Computed values

Ca2Fe2O5 (space group Pmn21) by r²SCAN+U -> calculated band gap 1.9 eV
tetragonal HfMgLi2O4 (space group No. 119) by HSE06 hybrid DFT -> calculated band gap 5.2 eV
orthorhombic Ag3Pr2CsTe5 (space group No. 63) by HSE06 hybrid DFT (remark: 4f levels left out) -> calculated band gap 1.5 eV
orthorhombic BiLaO2Te (space group No. 63) by r²SCAN+D4 -> calculated band gap 1.4 eV
B8Se6S9 (space group P63/m) by HSE06+D3 -> calculated band gap 2.5 eV
orthorhombic Na2SiO3 (space group No. 36) by r²SCAN0 -> calculated band gap 6.9 eV
rhombohedral Zn2P2Se6 (space group No. 148) by HSEsol -> calculated band gap 2.2 eV
rhombohedral PbCsF3 (space group No. 161) by PBE0 -> calculated band gap 5.5 eV